With r2SCAN+rVV10, we obtain for an O atom (bonded to 3 Ir of the surface; one of 2 alike) of the adsorbed product of the step O2 → O* + O* (O2 dissociates at its O-O bond) on uncovered (111) face of iridium (coverage 0.98 per nm²) (remark: the product may have lower forms) a shortest O–Ir bond length to the surface of 2.02 Å, a d_max(O–Ir_surf) of 2.06 Å and a height relative to the topmost heavy atom of the surface before adsorption of 1.3 Å.